Simulation summary

compound & symmetry & case & method & remark & result & expt. \\
\hline
β-chromium phosphate & - & FM ordering & WC & - & largest atomic spin magnetic moment 2.341 μB & CrPO4 (β, CrVO4 type, Cmcm): ordered moment = 2.5 μB (for Cr, neutron diffraction) \\
In3TiCu2O6 & C2/m & - & PBEsol & doubtful: the result may have an error that comes from the set-up or the analysis & largest atomic spin magnetic moment 0.219 μB & - \\
In$_2$MnZnF$_6$ & #225 & -1% axial strain in the [110] direction & N12 & - & largest atomic spin magnetic moment 4.514 μB & - \\
AuFeFBr3 & P1 & - & r2SCANh & - & largest atomic spin magnetic moment 3.981 μB & - \\
GdBi$_2$O$_4$Cl & #123 & - & TASK & - & largest atomic spin magnetic moment 6.744 μB & - \\
PbCr$_2$O$_5$ & #11 & - & rMS-RPBEl & not the ground state & largest atomic spin magnetic moment 1.887 μB & - \\
CrPtF$_6$ & #2 & AFM, alternating (100) planes & PBEsol & - & largest atomic spin magnetic moment 2.389 μB & - \\
Ba$_3$HfTiMnO$_9$ & #156 & - & HSE06 & - & largest atomic spin magnetic moment 2.955 μB & - \\
NaRhF6 & R-3 & +1% biaxial strain in the (0001) plane, other dimensions held & HSE06 & - & largest atomic spin magnetic moment 1.364 μB & - \\
Na$_3$V$_2$MnO$_6$ & #2 & - & r²SCAN & - & largest atomic spin magnetic moment 3.840 μB & - \\
Sr$_2$CuCrO$_3$S & #59 & 90-degree spiral spin configuration & PBEsol+U & - & largest atomic spin magnetic moment 2.325 μB; relative energy (ferromagnetic start = 0) 5.970 meV per Cr atom & - \\
Zr$_2$VSSe$_5$ & #156 & - & sX-LDA & - & largest atomic spin magnetic moment 2.165 μB & - \\